DFT results

With hybrid DFT (HSE06), we obtain for monoclinic PdNb₂Te₅ (space group C2/m, monoclinic) a calculated band gap with spin-orbit coupling of 0.00 eV. With DFT (r2SCAN), we obtain for orthorhombic ZnRhRuHf (space group Pmmm, orthorhombic) a calculated band gap with spin-orbit coupling of 0.00 eV. With r2SCAN+rVV10, we obtain for Tl2IrBr2Cl4 (space group C2/m) a calculated band gap with spin-orbit coupling of 0.00 eV. Calculations on SrMgAu2Ga (space group I-4m2) with DFT (r2SCAN) yield a calculated band gap with spin-orbit coupling of 0.00 eV. Calculations on orthorhombic Sn₂NiHo (space group Pnma, orthorhombic) with DFT (r2SCAN) (remark: 4f levels left out) yield a calculated band gap with spin-orbit coupling of 0.00 eV. Calculations on tetragonal CaSbTe₂F (space group P4/nmm, tetragonal) with hybrid DFT (HSE06) yield a calculated band gap with spin-orbit coupling of 0.00 eV. Calculations on tetragonal Y₄PTe₃ (space group I4/mmm, tetragonal) with r2SCAN+rVV10 yield a calculated band gap with spin-orbit coupling of 0.00 eV. Calculations on orthorhombic ZrHfAs₂Se₂ (space group Imm2, orthorhombic) with DFT (r2SCAN) yield a calculated band gap with spin-orbit coupling of 0.00 eV. With hybrid DFT (HSE06), we obtain for cubic Sb₃TeSe₃ (space group I-43m, cubic) a calculated band gap with spin-orbit coupling of 0.00 eV. Calculations on monoclinic Pt₆RhFe₃ (space group P2₁/m, monoclinic) with DFT (r2SCAN) yield a calculated band gap with spin-orbit coupling of 0.00 eV. With DFT (r2SCAN), we obtain for monoclinic IrMn₃Nb₂ (space group C2/m, monoclinic) a calculated band gap with spin-orbit coupling of 0.00 eV. With DFT (r2SCAN), we obtain for monoclinic Pt₂Pd₅Ni₄ (space group C2/m, monoclinic) a calculated band gap with spin-orbit coupling of 0.00 eV.